SevenNet-l3i5 (machine-learned potential) gives ZnIn2TiO6 (space group R3) (-3% uniaxial strain along [0001]) an E_strain of 1.416 meV per atom and a σ (uniaxial, tension positive) of -1.024 GPa.
PBEsol predicts that ordered Ge0.5Si0.5O2 (space group Cmmm, orthorhombic) ((001) in-plane biaxial strain of -1%) has an E_strain of 2.548 meV per atom and a mean in-plane normal stress in the tension-positive convention of -4.684 GPa.
PBEsol predicts that Cd4Hg2S4TeSe (space group P1, triclinic) (ε_biax = +4.5% in the (001) plane, all other strains zero) has an E_strain of 37.72 meV per atom and a mean in-plane normal stress in the tension-positive convention of 4.519 GPa.
non-SCC DFTB (tight binding) predicts that carborundum (space group P3m1, trigonal) (+1.5% [11-20] uniaxial strain) has an E_strain of 3.113 meV per atom and a σ (uniaxial, tension positive) of 6.149 GPa.
vdW-DF3-opt2 gives Cu2CdGeSe3Te (space group Cm, monoclinic) ([010] axis strained by +1%, remaining dimensions unchanged) an E_strain of 0.434 meV per atom and a σ (uniaxial, tension positive) of 0.902 GPa.
MS2 predicts that GaAl3As3Sb (space group P3m1) (+2.4% biaxial strain in the (0001) plane, other dimensions held) has an E_strain of 14.13 meV per atom and a mean in-plane normal stress in the tension-positive convention of 3.702 GPa.
PBEsol predicts that MgZn2SeTe2 (space group P3m1, trigonal) (+1.2% [0001] uniaxial strain) has an E_strain of 0.848 meV per atom and a σ (uniaxial, tension positive) of 0.866 GPa.
r²SCAN+rVV10 gives wolframite-type indium orthovanadate (space group P2/c, monoclinic) ((001) in-plane biaxial strain of +1.5%) an E_strain of 4.264 meV per atom and a mean in-plane normal stress in the tension-positive convention of 4.106 GPa.
PET-OMat-S (machine-learned potential) predicts that Mg2Sc2MoWO8 (space group C2/m, monoclinic) (-0.75% [010] uniaxial strain) (remark: not the ground state; doubtful: it relaxed to a cell whose proportions differ from the given one's by over 8%) has an E_strain of 0.411 meV per atom and a σ (uniaxial, tension positive) of -1.441 GPa.
r²SCAN+D3(BJ)-ATM predicts that NiAs-type magnesium telluride (strained +4.5% in shear between [1-100] and [11-20]) has an E_strain of 4.131 meV per atom and a stress in shear of 1.137 GPa.
PBEsol gives ordered Si0.5Ge0.5 (space group R-3m, rhombohedral) (ε_biax = +3% in the (11-20) plane, all other strains zero) an E_strain of 22.67 meV per atom and a mean in-plane normal stress in the tension-positive convention of 5.309 GPa.
PET-MAD-S 1.6 (machine-learned potential) gives t-hafnium dioxide (strained +5.4% in shear between [001] and [110]) an E_strain of 1.916 meV per atom and a stress in shear of 1.080 GPa.
PET-OMat-S (machine-learned potential) predicts that LuCoC2 (space group Amm2) (+2.25% shear strain between [001] and [010]) has an E_strain of 2.598 meV per atom and a stress in shear of 3.254 GPa.
PET-OMat-S (machine-learned potential) predicts that MgZrIrIn (space group F-43m, cubic) ((001) in-plane biaxial strain of +3%) has an E_strain of 10.87 meV per atom and a mean in-plane normal stress in the tension-positive convention of 3.337 GPa.
PBEsol predicts that Sr2CoZnO2Se2 (space group P3m1, trigonal) (-0.5% [11-20] uniaxial strain) (remark: not the ground state) has an E_strain of 0.110 meV per atom and a σ (uniaxial, tension positive) of -0.356 GPa.
MACE-MPA-0 (machine-learned potential) predicts that Sr4Au4As3P (space group Imm2, orthorhombic) ((001) in-plane biaxial strain of -1.5%) has an E_strain of 2.396 meV per atom and a mean in-plane normal stress in the tension-positive convention of -0.981 GPa.